First-principles data

With PBEsol, we obtain for K₆AlO₃ (P1̄) a magnetic moment of 0.00 μB per atom.
With r2SCAN, we obtain for CaDyTe₂ (P4/mmm) a volume of 30.2 Å³ per atom.
Calculations on Pd4Be7Si (R-3m) with r2SCAN yield a formation energy of -0.40 eV per atom.
Calculations on MgV3O7 (Pmmn) with r²SCAN+U (remark: the magnetic order is undecided) yield a magnetic moment of 0.09 μB per atom.
With r²SCAN+rVV10, we obtain for Na₂AgSb (Cmcm) (temperature: 300) a lattice thermal conductivity along c at 300 K by the Boltzmann equation in r2SCAN of 1.87 W/(m K).
Calculations on K₆O (P3̄m1) with r2SCAN yield a ratio of the second-greatest to the greatest of the three principal plasma energies of 1, a share of sunlight that a flat surface absorbs of 27 %, a transmittance of daylight through a film 10 nm thick of 94 %, a plasmonic quality −ε1/ε2 at 633 nm of 4.97, a reflectance at 633 nm of 83 % and a contrast of the reflectance between polarisations at 633 nm of 0 points.
Calculations on Cu2O3 (R-3c) with r²SCAN+U yield a bulk modulus of 204 GPa.
With r²SCAN+U, we obtain for Ba₂UO₅ (Pnma) a volume of 17.6 Å³ per atom.
Calculations on SrSe₃ (P4₂/ncm) with r²SCAN+rVV10 yield a formation energy of -1.11 eV per atom.
With r²SCAN+U, we obtain for vanadium(II) fluoride (Pnma) a formation energy of -2.97 eV per atom.
Calculations on RaHg₂Po₃ (Cmcm) with r²SCAN+D4 yield a magnetic moment of 0.00 μB per atom.
With HSE06, we obtain for CsHgSb (C2/m) a calculated band gap of 0.85 eV.
With r2SCAN, we obtain for SrHfF₆ (Cmme) (non-spin-polarized) a formation energy of -4.21 eV per atom.
With r2SCAN, we obtain for Nb₂SeS (P6̄m2) a density of 7.38 g/cm³, an energy above competing phases of 170 meV/atom, a cohesive energy of 5.45 eV/atom and a states at Fermi level of 0.70 per eV per atom.
With r2SCAN, we obtain for the (0001) surface of Mg4Ni6Ge2AsO16 (R3m) a surface energy of 1.39 J/m².
With r2SCAN, we obtain for MgCo2Ti9I6 (Pmm2) (wavelength: 555, thickness: 200) a least plasma energy over polarisations of 0.00 eV, a ratio of the second-greatest to the greatest of the three principal plasma energies of 1, a reflectance at 555 nm of 33 %, a plasmonic quality −ε1/ε2 at 555 nm of 0.00, a lightness L* of 65 and a redness a* of 4.
With r²SCAN+rVV10, we obtain for KSbO2 (C2/c) a density of 4.42 g/cm³, an energy above competing phases of -36 meV/atom and a cohesive energy of 4.03 eV/atom.
With r2SCAN, we obtain for Pt₄SeS₃ (I4̄2m) a magnetic moment of 0.00 μB per atom.
Calculations on RhIrO₄ (P4̄2₁m) with r2SCAN yield a largest atomic moment of 0.22 μB, a magnetisation of 0.00 T, a size of the spin polarisation at Fermi level of 0.00 % and a lead of parallel spins over the best other order of -4 meV per magnetic atom.
With r2SCAN, we obtain for Y₂Ag₇O₂IBr₇Cl (I4mm) a volume of 23.4 Å³ per atom.
With r2SCAN, we obtain for TaNiPt₂ (I4/mmm) a volume of 14.5 Å³ per atom.
With r²SCAN, with independent particles, we obtain for Dy₂PbN (P6₃/mmc) a film's extinction coefficient k at 365 nm of 2.10 and a film's refractive index n at 365 nm of 1.83.
Calculations on Ni₁₅Ge₂O₁₉ (P3̄1m) with r²SCAN+U yield a density of 5.64 g/cm³ and an energy above competing phases of 100 meV/atom.
With LDA, we obtain for Lu₂Ta₃N₄ (P6₃/mmc) (compare: mixture) a volume in LDA of 11.93 Å³ per atom and a formation energy in LDA of -1.705 eV per atom.